Calculated properties

stibnite Sb2S3 in Pnma, interstitial Ru
functional: DD-RSH-CAM
remark: a lower state may be missing; this method missed its lab check
lowest stable net charge: -4 e

GaP, interstitial Pt atom (Pt_i)
functional: HSE06
remark: a lower state may be missing; a further charge may be stable; this method missed its lab check
lowest stable net charge: 0.00 e